Computed values

compound & space group & system & theory & result \\
\hline
Y3Sc2InN6 & P2/m & +0.75% uniaxial strain along [100] & PET-OMat-S+D3(BJ) (machine-learned potential) & total energy per atom referenced to zero strain 0.603 meV per atom; σ$_{uniaxial}$ (tensile > 0) 2.007 GPa \\
tetragonal strontium magnesium tungstate & - & +1% (001) biaxial strain & PET-OMat-S (machine-learned potential) & total energy per atom referenced to zero strain 1.705 meV per atom; mean in-plane normal stress in the tension-positive convention 2.089 GPa \\
Co$_{4}$Hf$_{4}$Ge$_{7}$ & I4/mmm, tetragonal & +0.5% (001) biaxial strain & PET-OMat-S (machine-learned potential) & total energy per atom referenced to zero strain 0.812 meV per atom; mean in-plane normal stress in the tension-positive convention 1.718 GPa \\
Ga2AlPSb2 & P3m1 & +1.5% biaxial strain in the (0001) plane & PET-MAD-S 1.6 (machine-learned potential) & total energy per atom referenced to zero strain 4.333 meV per atom; mean in-plane normal stress in the tension-positive convention 1.713 GPa \\
Cs$_{3}$Cu$_{8}$Se$_{6}$ & C2/m, monoclinic & +0.5% (001) biaxial strain & PET-OMat-S (machine-learned potential) & total energy per atom referenced to zero strain 0.263 meV per atom; mean in-plane normal stress in the tension-positive convention 0.363 GPa \\
Sc$_{2}$InHf$_{2}$N$_{5}$ & R$\bar{3}$m, rhombohedral & under uniaxial strain of +2% in the [11$\bar{2}$0] direction & LAK & total energy per atom referenced to zero strain 4.770 meV per atom; σ$_{uniaxial}$ (tensile > 0) 6.105 GPa \\
BiCu$_{3}$S$_{3}$ & R$\bar{3}$, rhombohedral & (0001) plane strained biaxially by +1.6%, remaining dimensions unchanged & PBEsol & total energy per atom referenced to zero strain 4.457 meV per atom; mean in-plane normal stress in the tension-positive convention 2.529 GPa \\
Cd4SSeTe2 & P3m1 & -1% uniaxial strain along [0001] & MACE-MPA-0 (machine-learned potential) & total energy per atom referenced to zero strain 0.505 meV per atom; σ$_{uniaxial}$ (tensile > 0) -0.498 GPa \\
In$_{3}$GaN$_{3}$As & P3m1, trigonal & under +1.5% shear between [0001] and [11$\bar{2}$0] & PET-OMAD-S (machine-learned potential) & total energy per atom referenced to zero strain 0.394 meV per atom; shear stress 0.489 GPa \\
ordered Ga$_{0.5}$Al$_{0.5}$Sb & R3m, rhombohedral & under uniaxial strain of -1.5% in the [0001] direction & PBEsol & total energy per atom referenced to zero strain 1.922 meV per atom; σ$_{uniaxial}$ (tensile > 0) -1.389 GPa \\
A15 Mo3Al & Pm-3n & -2.4% biaxial strain in the (001) plane & EAM (force field) & total energy per atom referenced to zero strain 25.63 meV per atom; mean in-plane normal stress in the tension-positive convention -10.67 GPa \\
Ti2Pt2GeSi & P-4m2 & +1.5% biaxial strain in the (001) plane, other dimensions held & PBEsol & total energy per atom referenced to zero strain 8.351 meV per atom; mean in-plane normal stress in the tension-positive convention 5.283 GPa \\
PbSnCl$_{4}$ & - & atomically thin sheet, ε$_{xx}$ = +4%, other strain components zero, x ∥ shortest lattice vector & SevenNet-0 (machine-learned potential) & total energy per atom referenced to zero strain 3.551 meV per atom; uniaxial membrane stress (negative in compression) 0.549 N/m \\
rutile magnesium difluoride & P4$_{2}$/mnm, tetragonal & +2% (001) biaxial strain & SevenNet-0 (machine-learned potential) & total energy per atom referenced to zero strain 4.408 meV per atom; mean in-plane normal stress in the tension-positive convention 3.023 GPa \\
Ga$_{6}$PAs$_{5}$ & Cm, monoclinic & -1.5% (001) biaxial strain & GFN1-xTB (tight binding) & total energy per atom referenced to zero strain 4.034 meV per atom; mean in-plane normal stress in the tension-positive convention -1.862 GPa \\
BiPd & P6$_{3}$/mmc, hexagonal & under uniaxial strain of +0.8% in the [1$\bar{1}$00] direction & CHGNet 0.3.0 (machine-learned potential) & total energy per atom referenced to zero strain 0.021 meV per atom; σ$_{uniaxial}$ (tensile > 0) 0.049 GPa \\